crystal; symmetry; system; theory; remark; result; measured
Zr8Mo15O60(SeO4); Cm; -; HSE06; -; calculated band-gap energy 4.57 eV; -
HfTi2Ge; P42/n; -; r2SCAN; -; "crystal density 7.93 g cm⁻³; energy relative to competing phases 76 meV atom⁻¹; atomization energy per atom 5.39 eV atom⁻¹; total density of states (TDOS) at EF 0.54 per eV per atom"; -
Sn2OF5; C2/m; -; HSE06; -; calculated band-gap energy 3.27 eV; -
Fe6Ga2Al; P-3m1; -; r2SCAN; -; "shear modulus G 44 GPa; E 121 GPa"; -
VTe4; P4/mcc; compare: elements; RPBE; -; electronic band gap from the Hammer–Hansen–Nørskov (RPBE) functional 0.11 eV; -
alpha-MnMoO4-type CrVO4; C2/m; -; r²SCAN+U+rVV10; -; K0 167 GPa; CrVO4 (CrVO4-type, Cmcm): bulk modulus = 63 GPa
K2PdS2; Immm; -; r2SCAN; -; "crystal density 3.42 g cm⁻³; energy relative to competing phases -71 meV atom⁻¹; atomization energy per atom 3.42 eV atom⁻¹"; -
MgTiGa2; P4/mmm; -; r2SCAN; -; E_form -0.29 eV atom⁻¹; -
wolframite-type NiWO4; -; -; r2SCAN; -; "crystal density 8.00 g cm⁻³; energy relative to competing phases -60 meV atom⁻¹"; -
Ta8Ru; I4/mmm; -; r²SCAN+rVV10; -; K0 221 GPa; -
Ba4BiAsO; I4mm; -; G0W0 with spin-orbit coupling; -; calculated band-gap energy 1.08 eV; -
(011)-oriented weberite-type Tb3NbO7 surface; -; -; G₀W₀@r²SCAN, with the vacuum from r²SCAN; 4f levels left out; "EA (G0W0, most stable surface) 2.63 eV; ionisation potential of the most stable crystal face from one-shot GW 7.48 eV"; -
CaSiN2; Pbca; B on Si's site; r²SCAN, against HSE06's band edges; -; "donor ionization energy 3.59 eV; ionisation energy of the defect's deepest level with respect to the closer band edge 1.16 eV; acceptor ionization energy 1.16 eV; classical capture barrier height in the configuration coordinate diagram 1.83 eV; E_peak of the acceptor emission 2.67 eV"; -
(011)-oriented Ti3CoN surface; Cmcm; -; r2SCAN; -; WF 3.89 eV; -
BiSc16In15O48; R3; -; r²SCANh; -; calculated band-gap energy 3.63 eV; -
Nb2Ir2GeSi; P21/c; -; r2SCAN; -; "shear modulus G 118 GPa; E 306 GPa"; -
Ta5Al3C; P63/mcm; -; r2SCAN; -; "specific surface energy of the easiest face in its most favourable termination 2.27 J m⁻²; WF of the most easily formed facet in its most stable termination 4.59 eV"; -
(112)-oriented Nb2B surface; I4/mcm; -; r2SCAN; -; WF 3.17 eV; -
Cd4Te3O11(TeO3); P-1; (001) surface; r2SCAN; -; surface energy σ 0.63 J m⁻²; -
CdAl4As4S; R3m; -; HSE06; -; "calculated Eg (direct) 2.38 eV; calculated E_gap with SO coupling 2.16 eV"; -
In4GeS4; Pa-3; Hg incorporated on the In sublattice (HgIn); the study of a defect (r²SCAN, along one configuration coordinate); -; "full width at half maximum of the defect emission at 300 K 0.34 eV; defect Huang-Rhys factor S 15.2"; -
SrAg2SiS4; I222; -; r²SCAN+rVV10; -; E_form -1.02 eV atom⁻¹; -
LiMg2Ag2; Cmcm; neutral vacant Mg site (VMg); r2SCAN; -; change in net magnetic moment per vacancy 0.00 Bohr magnetons; -
Fe5In3Ge2; Cmcm; -; r2SCAN; -; mean atomic volume 15.9 A^3/atom; -